Computed values

- O1-nickel dioxide, -1.6% [1-100] uniaxial strain: MGGAC (remark: doubtful) reciprocal of the direction-averaged inverse hole effective mass 2.362 m_e
- hafnium oxide, ultrathin sheet: optB88-vdW reciprocal of the direction-averaged inverse hole effective mass 1.607 m_e, average two-dimensional elastic modulus E2D 163.9 N/m
- MgBeSi2P4 (I-4, #82): r²SCAN reciprocal of the direction-averaged inverse hole effective mass 0.405 m_e, Hill-averaged shear modulus GH 52.13 GPa, polycrystalline Young's modulus (Hill) 130.8 GPa, C11 138.2 GPa, C12 59.95 GPa
- ordered Cd0.5Hg0.5SiP2 (I-4, #82): PBEsol reciprocal of the direction-averaged inverse hole effective mass 0.243 m_e